Calculated properties

| formula | case | functional | remark | total ionization cross section at an incident electron energy of 15 eV [Å²] | total ionization cross section at an incident electron energy of 20 eV [Å²] | total ionization cross section at an incident electron energy of 30 eV [Å²] | total ionization cross section at an incident electron energy of 50 eV [Å²] | total ionization cross section at an incident electron energy of 70 eV [Å²] | total ionization cross section at an incident electron energy of 100 eV [Å²] |
|---|---|---|---|---|---|---|---|---|---|
| gaseous RuF3(OH) | name: trifluoro(hydroxo)ruthenium | binary-encounter-Bethe (BEB) theory on G0W0 levels//ωB97X-D3(BJ) | not checked against measurements; a ground state's spin is unsure | 0.340 | 2.10 | 5.24 | 8.45 | 9.74 | 10.3 |
| gaseous TaF4(OtBu) | name: (tert-butoxo)tetrafluorotantalum | binary-encounter-Bethe (BEB) theory on G0W0 levels//ωB97X-D3(BJ) | not checked against measurements | 0.687 | 4.48 | 11.1 | 17.6 | 19.8 | 20.4 |
| gaseous TiF3(OH) | name: trifluoro(hydroxo)titanium | binary-encounter-Bethe (BEB) theory on G0W0 levels//ωB97X-D3(BJ) | not checked against measurements | 0.128 | 1.51 | 4.10 | 6.83 | 8.03 | 8.60 |
| gaseous AlF3(NCMe) | name: (acetonitrile)trifluoroaluminium | binary-encounter-Bethe (BEB) theory on G0W0 levels//ωB97X-D3(BJ) | not checked against measurements | 0.184 | 2.12 | 5.87 | 9.71 | 11.1 | 11.5 |